First-principles data

crystal & space group & case & method & remark & result & experimental value \\
\hline
scandium sesquioxide & R-3c & - & DFT-PBEsol & - & enthalpy of formation -3.63 eV atom⁻¹ & Sc2O3 (C-type (bcc), Ia-3): formation enthalpy -1909 kJ/mol, or -3.957 eV/atom (298.15 K) \\
ordered Mg$_{0.5}$Zn$_{0.5}$La & P4/mmm & Hf substituting for La, 1 in 16 & r2SCAN+D3(BJ)-ATM & - & substitutional energy 1.19 eV & - \\
hafnium zirconium niobium nitride HfZr$_{5}$NbN$_{7}$ & R3m & - & DFT-r2SCAN & - & DOS within ~0.4 eV of E$_{F}$ 0.328 states/eV per atom & - \\
sodium strontium lanthanum bromide NaSrLaBr$_{6}$ & P3 & neutral Br vacancy defect (next to 8 Br, 2 La, 1 Na and 1 Sr), 27-atom cell, from the pure elements & r2SCAN-L & doubtful: it includes the strain energy of another functional's geometry & E$_{form}$ 3.45 eV & - \\